DFT results

[PBEsol on HSE06 geometries] amorphous SiO2 on amorphous InGaZnO4, O vacancy with 2 N in place of 2 O beside it (charge +5; spin moment 1 μB; 1.4 Å into the amorphous InGaZnO4 from the interface; nearest its centre are O at 1.6 Å, O at 2.1 Å and N at 2.1 Å) in a stack (remark: atoms' shifts narrowly missed their lab check; one small model of the interface; includes a wider rearrangement of the stack; an unsure alignment; atoms move off their sites; the defect has rebonded away from its first site): defect-induced In 3d core-level binding-energy shift without final-state effects, for an individual atom 3.8 Å from the defect centre = -0.09 eV, defect-induced Ga 2p core-level binding-energy shift without final-state effects, for an individual atom 3.9 Å from the defect centre = 0.63 eV, defect-induced O 1s core-level binding-energy shift without final-state effects, for an individual atom 3.9 Å from the defect centre = 0.39 eV, defect-induced Zn 2p core-level binding-energy shift without final-state effects, for an individual atom 4.3 Å from the defect centre = 0.70 eV, defect-induced O 1s core-level binding-energy shift without final-state effects, for an individual atom 4.4 Å from the defect centre = -0.18 eV, defect-induced O 1s core-level binding-energy shift without final-state effects, for an individual atom 4.5 Å from the defect centre = 0.86 eV